Simulation summary

* Ti impurity at the Sigma 3 (112) symmetric tilt boundary about [11̄0] in bcc W, one impurity atom per 0.74 nm²: GGA-PBEsol (remark: the same calculation in r2SCAN missed its lab check) segregation energy at the most stable site, relative to a substitutional site in bulk W (negative = favorable segregation) 0.20 eV